{"compound": "Cr2FeLiO8", "space_group": "P-4, tetragonal", "method": "r²SCAN+U", "calculated E_g [eV]": 2.81}